First-principles data

When ordered Ga0.25Al0.75Sb(11-20) (space group R3m, no. 160) (film 8.7 angstroms in thickness) is calculated with PBEsol, the surface energy is 0.60 J/m2.
When TiTaSi4(010) (space group Amm2, no. 38) (film 3.5 angstroms in thickness) is calculated with PET-MAD-S 1.6 (machine-learned potential), the surface energy is 2.07 J/m2.
When the (10-10) surface of anti-CdI2-type Ti2O (space group P-3m1) (7.7 Å film) is calculated with MACE-MPA-0 (machine-learned potential), the surface energy is 2.07 J/m2.
When MoAl12(001) (space group Im-3, no. 204) (film 7.5 angstroms in thickness) is calculated with CHGNet 0.3.0 (machine-learned potential), the surface energy is 0.60 J/m2.
When Si2N2O(110) (space group Cmc21, no. 36) (film 14.1 angstroms in thickness) is calculated with PBE (remark: doubtful: it includes the strain energy of another functional's geometry), the surface energy is 1.80 J/m2.
When PdSi(001) (space group P213, no. 198) (film 9.8 angstroms in thickness) is calculated with PBE, the surface energy is 0.60 J/m2.
When the (100) surface of Al6P3Sb2As (space group C2) (6.1 Å film) is calculated with PBE, the surface energy is 0.66 J/m2.
We ran revPBE on PtNiSi2(100) (space group Pmn21, no. 31) (film 3.5 angstroms in thickness) (remark: doubtful: it includes the strain energy of another functional's geometry) and found that its surface energy is 1.38 J/m2.
We ran PBE+D3(BJ) on Al2O3(010) (space group Pnnm, no. 58) (film 14.6 angstroms in thickness) (remark: doubtful: it includes the strain energy of another functional's geometry) and found that its surface energy is 1.82 J/m2. Experimentally, Al2O3 (phase not stated) has a mean surface energy of 0.905 J/m² (face).
When rock-salt RbF(001) (space group Fm-3m, no. 225) (film 11.2 angstroms in thickness) is calculated with PBEsol, the surface energy is 0.16 J/m2.
We ran WC on the (010) surface of alpha-PbO2-type GeO2 (space group Pbcn) (13.5 Å film) (remark: doubtful: it includes the strain energy of another functional's geometry) and found that its surface energy is 1.63 J/m2.
When ZnO(10-10) (film 5.7 angstroms in thickness) is calculated with PBE, the surface energy is 0.78 J/m2.
When Zn3STe2(11-20) (space group P3m1, no. 156) (film 6.2 angstroms in thickness) is calculated with rSCAN (remark: doubtful: it includes the strain energy of another functional's geometry), the surface energy is 0.30 J/m2.
When ordered W0.5Mo0.5(010) (space group Cmme, no. 67) (film 6.7 angstroms in thickness) is calculated with r²SCAN (remark: doubtful: it includes the strain energy of another functional's geometry), the surface energy is 3.33 J/m2.
When the (010) surface of InAl2AsBi2 (space group Cm) (4.5 Å film) is calculated with PBE, the surface energy is 0.31 J/m2.
When Fe4CoNi2(0001) (space group R-3m, no. 166) (film 17.2 angstroms in thickness) is calculated with MEAM (force field), the surface energy is 2.38 J/m2.
When PbBi(110) (space group P4/mmm, no. 123) (film 9.8 angstroms in thickness) is calculated with SevenNet-l3i5 (machine-learned potential), the surface energy is 0.20 J/m2.
We ran PBEsol on NiAg2Cu3(100) (space group C2/m, no. 12) (film 11.9 angstroms in thickness) and found that its surface energy is 1.49 J/m2.
We ran PET-OMAD-S (machine-learned potential) on ordered TiSe0.5S0.5(100) (space group Imm2, no. 44) (film 8.4 angstroms in thickness) and found that its surface energy is 1.51 J/m2.
We ran LDA on epsilon-AuSn2(100) (film 3.5 angstroms in thickness) (remark: doubtful: it includes the strain energy of another functional's geometry) and found that its surface energy is 0.80 J/m2.
We ran PBEsol on VRh2Sn(100) (space group I4/mmm, no. 139) (film 4.0 angstroms in thickness) and found that its surface energy is 1.90 J/m2.
When Nb2Mn(0001) (space group P-3m1, no. 164) (film 8.5 angstroms in thickness) is calculated with PBEsol (remark: doubtful: it includes the strain energy of another functional's geometry), the surface energy is 2.63 J/m2.
When γ-TaNO(001) (film 12.9 angstroms in thickness) is calculated with PBE, the surface energy is 1.06 J/m2.
When MnNiAl(11-20) (space group P63/mmc, no. 194) (film 8.3 angstroms in thickness) is calculated with PBE, the surface energy is 1.88 J/m2.